First-principles data

gallium-doped germanium with a dopant concentration of 10^20.62 cm⁻³, grown at 900 °C under a hydrogen partial pressure of 10^−2.5 bar and subsequently annealed at 400 °C by VASP (PBEsol) → log₁₀ of the free-hole density nh in cm⁻³ 20.62, thermal ionisation energy of the acceptor 0.00790 eV, decimal logarithm of the solubility in atoms per cubic centimetre 20.96
GaSe:Zn ([Zn] = 10^18 cm⁻³, growth temperature 900 °C, anion share 0.7) by our DFT code (r²SCAN) → log₁₀ of the free-hole density nh in cm⁻³ 17.29, log₁₀ of the charge carried by compensating defects in e per cm³ 15.08, decimal logarithm of the solubility in atoms per cubic centimetre 18.84, supersaturation Δμ -0.327 eV
Si:Ga (N_Ga = 10^19.1 cm⁻³, T_growth = 900 °C) by VASP (PBEsol) → log₁₀ of the free-hole density nh in cm⁻³ 19.10, log₁₀ of the charge carried by compensating defects in e per cm³ 12.41, decimal logarithm of the solubility in atoms per cubic centimetre 19.88, supersaturation Δμ -0.213 eV
MoS2, doped with 10^19.8 cm⁻³ Nb, grown at 600 °C with anion share 0.1 by VASP (PBEsol with hybrid band edges) → log₁₀ of the free-hole density nh in cm⁻³ 18.65, thermal ionisation energy of the acceptor 0.177 eV, supersaturation Δμ 0.143 eV